Compound & Space group & System & Functional & Result \\
\hline
Br4CsF2TlV & I-4m2 & - & DD-r2SCANH & magnetic moment per atom 0.11 Bohr magnetons per atom \\
Mo3Nb4Ni2 & P-3m1 & constrained to the Nb4Mo3Ru2 lattice & r²SCAN & calculated band gap Eg 0.00 eV \\
ZrScRu & Pmmm & - & r2SCAN-L & DOS within ~0.4 eV of EF 0.831 states/eV per atom \\
MnCo2Ge & Fm-3m & +1.6% biaxial strain in the (001) plane, other dimensions held & r²SCAN & mean NN distance 2.489 Å; shortest Ge nearest-neighbour distance 2.489 Å; longest Ge–neighbour distance in the first coordination sphere 2.489 Å \\
SrCuInS3 & Cmcm & - & r²SCAN & calculated smallest direct gap 0.854 eV \\
Heusler AlCo2Nb & - & -1.5% strain applied along the [001] axis & PBEsol+DMFT & largest screened d-shell local moment in the paramagnetic phase 0.538 μB; largest unscreened (instantaneous) d-shell local moment 1.705 μB; mass enhancement factor 1.974 \\
AlGaTa6 & P-4m2 & - & r²SCAN & volume per atom 17.3 A^3/atom \\
C3H3BrO2 & Cmc21 & under an applied pressure of 3 GPa & PBEsol+D4 & calculated smallest direct gap 2.640 eV \\